Simulation summary

potassium vanadium oxide K$_{3}$VO$_{4}$ (space group I$\bar{4}$2m, tetragonal), biaxially strained by -1% in the (001) plane | PET-OMat-S (machine-learned potential) | E$_{strain}$: 0.474 meV atom⁻¹ | direction-averaged in-plane stress σ$_{ip}$ (positive for tension): -0.367 GPa